lithium scandium gallium chloride (Li₂ScGaCl₆) (No. 146) by r2SCAN shifted to the HSE06 gap => zero-frequency electronic refractive index 1.87, optical dielectric constant 3.50, refractive index n (λ = 589 nm) 1.93, long-wavelength birefringence 0.008, birefringence at a wavelength of 589 nm 0.005, Abbe number Vd 20
ZnNiFe4O8 (R3m) by r2SCAN+U shifted to the HSE06 gap => zero-frequency electronic refractive index 2.18, optical dielectric constant 4.77, refractive index n (λ = 589 nm) 2.29, long-wavelength birefringence 0.050, birefringence at a wavelength of 589 nm 0.065, Abbe number Vd 14
C16H18Cu4I4N6 (P-1) by r2SCAN+rVV10 shifted to the HSE06 gap => zero-frequency electronic refractive index 2.04, optical dielectric constant 4.16, refractive index n (λ = 589 nm) 2.14, long-wavelength birefringence 0.297, birefringence at a wavelength of 589 nm 0.652, absorption threshold for vertical transitions at α = 1 μm⁻¹ 1.88 eV
C₂₀H₃₄N₄O₈ (No. 2) by r2SCAN+rVV10 shifted to the HSE06 gap => zero-frequency electronic refractive index 1.65, optical dielectric constant 2.73, refractive index n (λ = 589 nm) 1.67, long-wavelength birefringence 0.183, birefringence at a wavelength of 589 nm 0.199, Abbe number Vd 40
C₇H₇MnN₇O (No. 9) by r2SCAN+rVV10 shifted to the HSE06 gap => zero-frequency electronic refractive index 1.86, optical dielectric constant 3.46, refractive index n (λ = 589 nm) 1.94, long-wavelength birefringence 0.169, birefringence at a wavelength of 589 nm 0.168, absorption threshold for vertical transitions at α = 1 μm⁻¹ 2.51 eV
chromium(V) fluoride (No. 62) by r2SCAN+U+rVV10 shifted to the HSE06 gap => zero-frequency electronic refractive index 1.73, optical dielectric constant 2.99, refractive index n (λ = 589 nm) 1.78, long-wavelength birefringence 0.158, birefringence at a wavelength of 589 nm 0.176, Abbe number Vd 22
C₁₁H₁₄ClNO₃S (No. 2) by r2SCAN+rVV10 shifted to the HSE06 gap => zero-frequency electronic refractive index 1.69, optical dielectric constant 2.87, refractive index n (λ = 589 nm) 1.72, long-wavelength birefringence 0.195, birefringence at a wavelength of 589 nm 0.221, Abbe number Vd 32
C11H12FIN4O3 (P1) by r2SCAN+rVV10 shifted to the HSE06 gap => zero-frequency electronic refractive index 1.78, optical dielectric constant 3.17, refractive index n (λ = 589 nm) 1.83, long-wavelength birefringence 0.335, birefringence at a wavelength of 589 nm 0.382, Abbe number Vd 22
La2PuTaN5 (Cmc21) by r2SCAN shifted to the HSE06 gap => zero-frequency electronic refractive index 2.90, optical dielectric constant 8.41, refractive index n (λ = 589 nm) 3.22, long-wavelength birefringence 0.258, birefringence at a wavelength of 589 nm 0.518, absorption threshold for vertical transitions at α = 1 μm⁻¹ 1.75 eV
K₃OBr (No. 127) by r2SCAN+rVV10 shifted to the HSE06 gap => zero-frequency electronic refractive index 1.64, optical dielectric constant 2.70, refractive index n (λ = 589 nm) 1.72, long-wavelength birefringence 0.001, birefringence at a wavelength of 589 nm 0.001, absorption threshold for vertical transitions at α = 1 μm⁻¹ 2.25 eV
BiNbO4 (C2) by r2SCAN shifted to the HSE06 gap => zero-frequency electronic refractive index 2.21, optical dielectric constant 4.87, refractive index n (λ = 589 nm) 2.28, long-wavelength birefringence 0.273, birefringence at a wavelength of 589 nm 0.314, Abbe number Vd 22
Cs3ReO5 (Cmcm) by r2SCAN shifted to the HSE06 gap => zero-frequency electronic refractive index 1.88, optical dielectric constant 3.53, refractive index n (λ = 589 nm) 1.93, long-wavelength birefringence 0.160, birefringence at a wavelength of 589 nm 0.194, Abbe number Vd 23
CeOF (P4/nmm) by r2SCAN+U shifted to the HSE06 gap => zero-frequency electronic refractive index 1.81, optical dielectric constant 3.26, refractive index n (λ = 589 nm) 1.83, long-wavelength birefringence 0.041, birefringence at a wavelength of 589 nm 0.043, Abbe number Vd 38
Fr3RuH7 (Fmm2) by r2SCAN shifted to the HSE06 gap => zero-frequency electronic refractive index 1.91, optical dielectric constant 3.67, refractive index n (λ = 589 nm) 1.97, long-wavelength birefringence 0.028, birefringence at a wavelength of 589 nm 0.041, Abbe number Vd 23
K₃Gd(PO₄)₂ (No. 11) by r2SCAN shifted to the HSE06 gap => zero-frequency electronic refractive index 1.61, optical dielectric constant 2.59, refractive index n (λ = 589 nm) 1.62, long-wavelength birefringence 0.011, birefringence at a wavelength of 589 nm 0.012, Abbe number Vd 86
strontium yttrium bismuth oxide (Sr₂YBiO₆) (No. 12) by r2SCAN shifted to the HSE06 gap => zero-frequency electronic refractive index 1.97, optical dielectric constant 3.87, refractive index n (λ = 589 nm) 2.02, long-wavelength birefringence 0.022, birefringence at a wavelength of 589 nm 0.023, Abbe number Vd 26
thallium(I) tetrachlorogallate (No. 62) by r2SCAN+rVV10 shifted to the HSE06 gap => zero-frequency electronic refractive index 1.82, optical dielectric constant 3.30, refractive index n (λ = 589 nm) 1.85, long-wavelength birefringence 0.044, birefringence at a wavelength of 589 nm 0.048, Abbe number Vd 33
bromine(III) fluoride (No. 36) by r2SCAN+rVV10 shifted to the HSE06 gap => zero-frequency electronic refractive index 1.75, optical dielectric constant 3.07, refractive index n (λ = 589 nm) 1.79, long-wavelength birefringence 0.508, birefringence at a wavelength of 589 nm 0.547, Abbe number Vd 31
VSeCl (No. 12) by r2SCAN+rVV10 shifted to the HSE06 gap => zero-frequency electronic refractive index 2.67, optical dielectric constant 7.12, refractive index n (λ = 589 nm) 2.87, long-wavelength birefringence 0.410, birefringence at a wavelength of 589 nm 1.156, absorption threshold for vertical transitions at α = 1 μm⁻¹ 1.68 eV
CaFeO(AsO₄) (No. 19) by r2SCAN+U shifted to the HSE06 gap => zero-frequency electronic refractive index 1.91, optical dielectric constant 3.64, refractive index n (λ = 589 nm) 1.97, long-wavelength birefringence 0.148, birefringence at a wavelength of 589 nm 0.183, Abbe number Vd 19
radium yttrium molybdenum oxide (Ra₃Y₂MoO₉) (No. 164) by r2SCAN shifted to the HSE06 gap => zero-frequency electronic refractive index 2.12, optical dielectric constant 4.48, refractive index n (λ = 589 nm) 2.19, long-wavelength birefringence 0.000, birefringence at a wavelength of 589 nm 0.001, Abbe number Vd 19
TlBaVO4 (Pnma) by r2SCAN shifted to the HSE06 gap => zero-frequency electronic refractive index 2.07, optical dielectric constant 4.28, refractive index n (λ = 589 nm) 2.13, long-wavelength birefringence 0.028, birefringence at a wavelength of 589 nm 0.033, Abbe number Vd 25
francium lithium fluoride (FrLiF₂) (No. 15) by r2SCAN shifted to the HSE06 gap => zero-frequency electronic refractive index 1.54, optical dielectric constant 2.37, refractive index n (λ = 589 nm) 1.55, long-wavelength birefringence 0.012, birefringence at a wavelength of 589 nm 0.012, Abbe number Vd 78
C₁₅H₁₄N₂O₃ (No. 15) by r2SCAN+rVV10 shifted to the HSE06 gap => zero-frequency electronic refractive index 1.76, optical dielectric constant 3.08, refractive index n (λ = 589 nm) 1.81, long-wavelength birefringence 0.335, birefringence at a wavelength of 589 nm 0.383, Abbe number Vd 20